Calculated properties

r2SCAN+rVV10 run on bare Ru(0001) surface, band of the C-C stretch of CH bonded to two C, Pt and Ru (mixed with the bend of CH bonded to two C, Pt and Ru; C-C stretch of C bonded to three C and Pt; the higher in wavenumber of 2 such; one mode per cell) at the reacting site after the step Pt(MeCp)Me3 → C9H15Pt* + H* (Pt(MeCp)Me3 dissociates at a C-H bond of the ring's methyl), 1.0 nm² supercell (remark: such values missed their lab check in r2SCAN+rVV10; the product may have lower forms) finished: vibrational frequency in the harmonic approximation = 1279 cm-1, harmonic frequency with H replaced by D = 1235 cm-1
harmonic transition-state theory on rev-vdW-DF2 run on SiBr2* → SiBr* + Br* on the Mo/Si-terminated (110) surface of tetragonal MoSi2 (remark: this method missed its lab check on barriers) finished: log10 of the forward rate constant in s⁻¹ at 200 °C = 8.4, log10 of the forward rate constant in s⁻¹ at 300 °C = 9.2, log10 of the forward rate constant in s⁻¹ at 400 °C = 9.7, log10 of the reverse rate constant in s⁻¹ at 300 °C, per site at unit coverages = 8.3, log10 of the reaction probability per gas-surface collision at 300 °C = 0.0
rev-vdW-DF2 run on amorphous SiO2 surface model (OH coverage = 4.1 nm⁻²), band of the symmetric C-H stretch of CH3 bonded to Si (2 modes per cell) at the reacting site after the step O-H* + SiMe3(NEt2) → O-SiMe2(NEt2)* + CH4, 1.5 nm² supercell (remark: not checked against measurements; one small patch, and a learned potential made the glass; the product may have lower forms) finished: infrared intensity per cell for polarization perpendicular to the surface = 0.6 km/mol
r2SCAN on HSE06 geometries run on beta-Ga2O3 (C2/m, #12), (N_O + S_O) complex, charge 0, spin 1/2, on the O site with 3 Ga at a mean 1.91 Å and the O site with 3 Ga at a mean 1.87 Å, about C1 symmetry, nucleus: Ga with 2 O at 1.82 to 1.84 Å, 1 N at 1.86 Å and 1 S at 2.19 Å, 1.86 Å from the atom with the most spin (remark: this charge is never the stable one; the isotropic part lacks core polarization; in a test radical the isotropic part was over 25% off the all-electron value) finished: Fermi contact term for ⁶⁹Ga = -135 MHz, dipolar hyperfine coupling T(⁶⁹Ga) (A∥ = A_iso + 2T) = 2.74 MHz
r2SCAN ΔSCF on r2SCAN+rVV10 geometries run on hydroxylated h-La2O3(0001) with 10.0 OH nm⁻², C atom (bonded to H and 2 C) of intact adsorbed hexafluoroacetylacetone (enol), surface concentration Γ = 0.83 nm⁻² (remark: its lab check passed, but had no case like this; one of several forms of this termination; the surface is metastable, as it has a lower form; a bond of the surface opens; a little less sure, as it converged slowly) finished: EB(C 1s) (adsorbate-free surface E_vac = 0, calibrated to one experimental line) = 287.82 eV
DFT-HSE06 run on zinc-blende CdTe (F-43m), Ti on Cd's site (remark: this method missed its lab check on levels) finished: PL band width W(300 K) for electron capture by the +1 state = 0.25 eV
DFT-r2SCAN run on P-site vacancy with H added, near the interface of pseudomorphic In0.5Ga0.5As on InP(001), 2.3 Å from interface 1 on the InP side (remark: one site in one model; not checked against measurements) finished: binding energy (positive if bound) relative to interstitial H 7.0 Å into the InP (Fermi level at the VBM of In0.5Ga0.5As) = 0.67 eV, binding energy (positive if bound) relative to interstitial H 7.0 Å into the InP (Fermi level at mid-gap of In0.5Ga0.5As) = 0.82 eV, binding energy (positive if bound) relative to interstitial H 7.0 Å into the InP (Fermi level at the CBM of In0.5Ga0.5As) = 1.00 eV
r2SCAN+rVV10 run on hydroxylated (-111)-oriented monoclinic HfO2 surface with 2.3 × 10¹⁴ terminal and 2.3 × 10¹⁴ bridging OH per cm², band of the Hf-O stretch of OH bonded to Hf (mixed with the motion of the slab's own bonds; one mode per cell) at the reacting site before the step O-H* + Ru(EtCp)(dmpd) → O-Ru(EtCp)* + Hdmpd (dmpd = 2,4-dimethylpentadienyl), 1.3 nm² supercell (remark: less sure, as it couples to atoms that were held) finished: share of the assigned vibration in the band = 52 %
HSE06 on r2SCAN geometries run on a-GaZnO (Ga:Zn = 2:1), O atom (bonded to 3 Ga and 1 Zn; 2.70 Å from the defect) at an O vacancy (charge 0; the missing O was bonded to 3 Ga; nearest metals Ga at 1.5 Å, Ga at 1.9 Å, Ga at 2.2 Å, Ga at 3.1 Å and Zn at 3.4 Å) (remark: such values missed their lab check; a learned potential made the glass; includes a lasting rearrangement of the glass) finished: C_Q(¹⁷O) = 2.45 MHz
BEEF-vdW on rev-vdW-DF2 geometries run on pristine Ir(111), ordered monolayer of the thiol C11H22S (R-SH → RS* + ½ H2, R = undec-10-enyl), grafting density 5.24 molecules/nm², 1 per simulation cell (remark: not checked against measurements) finished: surface work function prior to functionalisation = 5.72 eV
LAK on r2SCAN geometries run on a-InGaO (In:Ga = 1:5), O atom (bonded to 3 Ga; 2.65 Å from the defect) at an O vacancy (charge 0; the missing O was bonded to 3 Ga; nearest metals Ga at 1.5 Å, Ga at 1.6 Å, Ga at 2.3 Å, In at 3.5 Å and Ga at 3.7 Å) (remark: such values missed their lab check; a learned potential made the glass) finished: C_Q(¹⁷O) = 4.03 MHz
DFT-r2SCAN run on a-GaZnO (Ga:Zn = 5:1), Ga atom (neighbours O at 1.80, 1.81 and 1.87 Å; H at 1.67 Å; nearest metal Ga at 2.76 Å; 1.67 Å from the defect) at an O vacancy holding one H (charge +1; as H on metal; the missing O was bonded to 3 Ga; nearest metals Ga at 1.7 Å, Ga at 1.8 Å, Ga at 2.6 Å, Ga at 3.3 Å and Ga at 3.4 Å) (remark: not checked against measurements; a learned potential made the glass; includes a lasting rearrangement of the glass; without the cell's charged background, about 0.2 eV higher per unit of positive charge; with the core hole its sign may differ) finished: ΔEB(Ga 1s, initial state) with respect to the pristine-film Ga average = 0.82 eV, initial-state chemical shift of the Ga 1s XPS binding energy from the same atom's defect-free value = 0.74 eV